Simulation summary

dissociation of adsorbed CHNH2 into adsorbed CHNH and H on the Co/Si-terminated CoSi(100) surface
functional: r2SCAN+rVV10//rev-vdW-DF2
remark: the same calculation in rev-vdW-DF2 missed its lab check; the slab's lower magnetic state isn't used
energy barrier for the surface reaction from the adsorbed initial state: 1.20 eV

the reaction HCO* → CH* + O* on Pt(111)
functional: r2SCAN+rVV10//rev-vdW-DF2
remark: the same calculation in rev-vdW-DF2 missed its lab check
energy barrier for the surface reaction from the adsorbed initial state: 1.89 eV

reaction Ru(EtCp)2* → Ru(cyclo[C(CHCH3)CHCHCHCH])(EtCp)* + H* on Ru(0001)
functional: optB88-vdW//rev-vdW-DF2
remark: the same calculation in rev-vdW-DF2 missed its lab check
energy barrier for the surface reaction from the adsorbed initial state: 0.52 eV
TS energy vs. gas-phase reactant: -0.93 eV

dissociation of adsorbed Mo(CH2CHCHCH) into Mo* and CH2CHCHCH* on Mo(110)
functional: r2SCAN+rVV10//rev-vdW-DF2
remark: the same calculation in rev-vdW-DF2 missed its lab check
energy barrier for the surface reaction from the adsorbed initial state: 0.66 eV

the reaction cyclo[CH(SiI3)CHCHCHCH]* → (Cp)* + SiI3* on Si-terminated IrSi(011) (axes b < a < c)
functional: RPBE//rev-vdW-DF2
energy barrier for the surface reaction from the adsorbed initial state: 1.18 eV
TS energy vs. gas-phase reactant: 0.69 eV

surface reaction SiH(ads) → H(ads) + Si(ads) on Rh(211)
functional: optB88-vdW//rev-vdW-DF2
remark: the same calculation in rev-vdW-DF2 missed its lab check
energy barrier for the surface reaction from the adsorbed initial state: 0.04 eV

reaction Ti(cyclo[CCHCHCHCHCH])* → Ti* + cyclo[CCHCHCHCHCH]* on Si-terminated TiSi(210) (axes b < c < a)
functional: rev-vdW-DF2
remark: this method missed its lab check
energy barrier for the surface reaction from the adsorbed initial state: 2.17 eV

the reaction CH3OH* → CH3* + OH* on Si-terminated Mo3Si(110)
functional: RPBE//rev-vdW-DF2
energy barrier for the surface reaction from the adsorbed initial state: 1.40 eV
TS energy vs. gas-phase reactant: 1.26 eV

cyclo[CH2CH2CH2CHCH](ads) → cyclo[CH2CH2CHCHCH](ads) + H(ads) over Al-terminated RuAl (100)
functional: r2SCAN+rVV10//rev-vdW-DF2
remark: the same calculation in rev-vdW-DF2 missed its lab check
energy barrier for the surface reaction from the adsorbed initial state: 0.97 eV
TS energy vs. gas-phase reactant: 0.08 eV

TiCl4_ads → TiCl3_ads + Cl_ads on aluminum-terminated Al3Ti(110)
functional: rev-vdW-DF2
remark: this method missed its lab check
energy barrier for the surface reaction from the adsorbed initial state: 0.56 eV
TS energy vs. gas-phase reactant: -1.78 eV

elementary step SiCl2CH3* → SiClCH3* + Cl* on the Ru/Si-terminated (110) surface of RuSi in the CsCl structure type
functional: optB88-vdW//rev-vdW-DF2
remark: the same calculation in rev-vdW-DF2 missed its lab check
energy barrier for the surface reaction from the adsorbed initial state: 0.73 eV

reaction Ir(cyclo[CH2CHCHCHCHCH])(MeCp)* → Ir(MeCp)* + cyclo[CH2CHCHCHCHCH]* on Ir(211)
functional: RPBE//rev-vdW-DF2
remark: a pose with a barely broken bond is lower; an earlier saddle may be higher; the top lies below the separated reactants or products
energy barrier for the surface reaction from the adsorbed initial state: -0.06 eV

HCO* dissociation to CH* and O* on Mo/Si-terminated t-MoSi2(110)
functional: optB88-vdW//rev-vdW-DF2
remark: the same calculation in rev-vdW-DF2 missed its lab check
energy barrier for the surface reaction from the adsorbed initial state: 0.42 eV

elementary step Ta(NH2)Cl4* → Ta(NH)Cl4* + H* on the N-terminated (10-11) surface of ε-phase TaN
functional: r2SCAN+rVV10//rev-vdW-DF2
remark: the same calculation in rev-vdW-DF2 missed its lab check; a bond is so stretched that an adsorbate may be little more than its pieces; a lower path, on which other bonds change too, may exist; the barrier may be far too high, as the path may not begin at the reactant's lowest pose
energy barrier for the surface reaction from the adsorbed initial state: 1.50 eV

decomposition of adsorbed CHNCH2CH2N to adsorbed NCH2CH2N and adsorbed CH on Al/Ni-terminated NiAl(110)
functional: r2SCAN+rVV10//rev-vdW-DF2
remark: the same calculation in rev-vdW-DF2 missed its lab check
energy barrier for the surface reaction from the adsorbed initial state: 1.04 eV

elementary step CH3CN* + * → CH2CN* + H* on Ni(111)
functional: r2SCAN+rVV10//rev-vdW-DF2
remark: the same calculation in rev-vdW-DF2 missed its lab check
energy barrier for the surface reaction from the adsorbed initial state: 0.99 eV
TS energy vs. gas-phase reactant: -0.80 eV

reaction acac* → CH3C(CH)O* + CH3CO* on Al/Co-terminated CoAl(110), acac: acetylacetonate
functional: RPBE//rev-vdW-DF2
energy barrier for the surface reaction from the adsorbed initial state: 0.48 eV

elementary step CH3O* + * → CH3* + O* on Cu(111)
functional: r2SCAN+rVV10//rev-vdW-DF2
remark: the same calculation in rev-vdW-DF2 missed its lab check
energy barrier for the surface reaction from the adsorbed initial state: 1.87 eV

the reaction CNH2* → NH2* + C* on Al/Rh-terminated RhAl(110)
functional: rev-vdW-DF2
remark: this method missed its lab check
energy barrier for the surface reaction from the adsorbed initial state: 1.66 eV

ligand dissociation Al(N(CH3)2)2Cl(ad) → Al(N(CH3)2)Cl(ad) + N(CH3)2(ad) on Al3Ta(110) (Al-terminated)
functional: RPBE//rev-vdW-DF2
energy barrier for the surface reaction from the adsorbed initial state: 0.96 eV
TS energy vs. gas-phase reactant: -0.60 eV

dissociation of adsorbed HN(CH3)2 into adsorbed N(CH3)2 and H on the Al/Ir-terminated IrAl(110) surface
functional: optB88-vdW//rev-vdW-DF2
remark: the same calculation in rev-vdW-DF2 missed its lab check
energy barrier for the surface reaction from the adsorbed initial state: 0.96 eV
TS energy vs. gas-phase reactant: -0.31 eV

reaction Ti(CH3CH(CH2)CH3)F3* → Ti(CH3C(CH2)CH3)F3* + H* on Al-terminated γ-TiAl(110)
functional: optB88-vdW//rev-vdW-DF2
remark: the same calculation in rev-vdW-DF2 missed its lab check; the barrier may be too low, as DFT didn't follow the whole path
energy barrier for the surface reaction from the adsorbed initial state: 0.51 eV

dissociation of adsorbed CH3CH2CH2N(CH3)CH3 into CH3CHCH2N(CH3)CH3* and H* on Al-terminated θ-CuAl2(001)
functional: r2SCAN+rVV10//rev-vdW-DF2
remark: the same calculation in rev-vdW-DF2 missed its lab check
energy barrier for the surface reaction from the adsorbed initial state: 1.27 eV
TS energy vs. gas-phase reactant: 0.15 eV

the reaction SiClOH* → SiOH* + Cl* on Si-terminated tetragonal WSi2(112)
functional: optB88-vdW//rev-vdW-DF2
remark: the same calculation in rev-vdW-DF2 missed its lab check
energy barrier for the surface reaction from the adsorbed initial state: 0.38 eV